DFT results

A thin (111)-oriented layer of platinum (ca. 9 Å thick) was studied in HISS, where its theoretical band gap equals 0.00 eV.

Within HISS+SOC, a thin (001)-oriented layer of Mg4PdBi (ca. 10 Å thick, in the ordered crystal's own setting, outermost Mg sites occupied by Zn) is found to have a theoretical band gap of 0.00 eV.

Within HSE06, the (11-20) surface of BaRuPtO6 (space group P312) (5.3 Å film) is found to have a theoretical band gap of 1.91 eV.

Within HSEsol, the CuIn3(010) surface (space group P2_1/m, no. 11) (7.9 Å thin film) is found to have a theoretical band gap of 0.00 eV.

Within r²SCAN, the BaGeOsO6(11-20) surface (space group P312, no. 149) (7.7 Å thin film) is found to have a theoretical band gap of 0.80 eV.

Within HISS, the TiCoAl(100) surface (space group I4mm, no. 107) (5.6 Å thin film) is found to have a theoretical band gap of 0.00 eV.

Within PBEsol+DMFT, Ir4Co8NiPt (space group C2, no. 5) is found to have a theoretical band gap of 0.00 eV.

Within r²SCAN, Ca3Ir2Ge4 (space group C2/m, no. 12) is found to have a theoretical band gap of 0.00 eV.